Computed values

We ran r2SCAN+U+rVV10 on NaMnF4 (space group C2/c, #15) and found that its mass density is 3.57 g/cc and its E_hull (compound itself excluded from the hull) is 20 meV per atom.
We ran HSE06 on platinum dioxide (space group Fd-3m, #227) and found that its average volume per atom is 13.7 Å^3/atom.
When Ag2FeTeO6 (space group P1, #1) is calculated with r²SCAN, the average volume per atom is 12.9 Å^3/atom.
We ran r²SCAN on Cs2MgPb (space group P4/nmm, #129) and found that its mass density is 3.83 g/cc, its cohesive energy is 1.65 eV/atom and its density of states at the Fermi level is 0.77 per eV per atom.